When the (112) face of Ca5Si3 (#140) is calculated with r2SCAN meta-GGA, the E_surf is 0.78 J m-2.
When the (10-14) face of ordered ScSe0.5S0.5 (#166) is calculated with DFT-LDA, the E_surf is 0.72 J m-2.
We ran r2SCAN meta-GGA on the (011) face of Ge3HfMgO9 (#2) and found that its E_surf is 1.31 J m-2.
When the (011) face of NO2TaTi2 (#25) is calculated with r2SCAN meta-GGA, the E_surf is 2.11 J m-2.
When the (102) face of AgBa8F8Li3Na4Te8 (#111) is calculated with r2SCAN+rVV10, the E_surf is 0.60 J m-2.
We ran r2SCAN meta-GGA on the (10-10) surface of TlCu18In9Ga8O36 (P-3m1) and found that its E_surf is 0.69 J m-2.
We ran r2SCAN meta-GGA on the (041) face of Al11LiNa10O22 (#8) (remark: may be polar) and found that its E_surf is 1.44 J m-2.
We ran r2SCAN meta-GGA on the (105) face of Hg3S2Se4Zn3 (#122) (remark: perhaps lowered by a distortion) and found that its E_surf is 0.39 J m-2.
We ran r2SCAN meta-GGA on the (100) face of Al6Ca2O11 (#12) and found that its E_surf is 1.31 J m-2.
We ran r2SCAN+rVV10 on the (110) face of Heusler HfRu2Sn and found that its E_surf is 2.51 J m-2.
When the (011) face of PSSe2Zn (#12) is calculated with r2SCAN meta-GGA, the E_surf is 0.11 J m-2.
We ran r2SCAN meta-GGA on the (11-2) face of Cr2La3O12Ru2Sr (#1) and found that its E_surf is 1.41 J m-2.